DFT results

GaIn2Cu3S3Se3 in P31m, no. 157; PET-MAD-S 1.6 (machine-learned potential); transverse speed of sound in a polycrystal: 2.045 km/s; elastic Debye temperature: 243.8 K
InAl3P4 in P-43m, no. 215; GFN1-xTB (tight binding); transverse speed of sound in a polycrystal: 3.189 km/s; elastic Debye temperature: 375.5 K
AlGa3InY3N8 in Pm, no. 6; PET-MAD-S 1.6+D3(BJ) (machine-learned potential); transverse speed of sound in a polycrystal: 2.938 km/s; elastic Debye temperature: 407.7 K
KCsSiF6 in F-43m, no. 216; SevenNet-l3i5 (machine-learned potential); transverse speed of sound in a polycrystal: 1.249 km/s; elastic Debye temperature: 158.2 K
La4Mg3Zn in Im-3m; PET-MAD-S 1.6 (machine-learned potential); transverse speed of sound in a polycrystal: 1.794 km/s; elastic Debye temperature: 191.4 K
Zn2MnCd3O6 in Cm, no. 8; PET-OMat-S (machine-learned potential); transverse speed of sound in a polycrystal: 2.072 km/s; elastic Debye temperature: 283.4 K
Al2GaInS6 in R3, no. 146; r2SCAN+D4; transverse speed of sound in a polycrystal: 3.427 km/s; elastic Debye temperature: 431.5 K
Mg2GaAlIn2O8 in Pm, no. 6; SevenNet-0 (machine-learned potential); transverse speed of sound in a polycrystal: 3.303 km/s; elastic Debye temperature: 484.6 K
NbTaSc2O8 in Immm, no. 71; DFT-PBEsol; transverse speed of sound in a polycrystal: 4.035 km/s; elastic Debye temperature: 589.1 K
TaNbP2O10 in P4mm; MACE-MPA-0 (machine-learned potential); transverse speed of sound in a polycrystal: 3.559 km/s; elastic Debye temperature: 507.1 K
Nb2Al5Ga in C222; MACE-MPA-0 (machine-learned potential); transverse speed of sound in a polycrystal: 4.625 km/s; elastic Debye temperature: 611.2 K
HfGeSi4N8 in Pm, no. 6; GFN1-xTB (tight binding); transverse speed of sound in a polycrystal: 3.401 km/s; elastic Debye temperature: 494.6 K
Hg3CdZn2Te6 in Cm, no. 8; MACE-MPA-0 (machine-learned potential); transverse speed of sound in a polycrystal: 1.517 km/s; elastic Debye temperature: 155.6 K
Ga4PAs2Sb in Pmm2, no. 25; MACE-MPA-0 (machine-learned potential); transverse speed of sound in a polycrystal: 2.559 km/s; elastic Debye temperature: 293.0 K
HgZnCdMgTe4 in Aem2, no. 39; PET-MAD-S 1.6 (machine-learned potential); transverse speed of sound in a polycrystal: 1.664 km/s; elastic Debye temperature: 173.0 K
BiSrSbO6 in P312, no. 149; SevenNet-l3i5 (machine-learned potential); transverse speed of sound in a polycrystal: 2.479 km/s; elastic Debye temperature: 327.3 K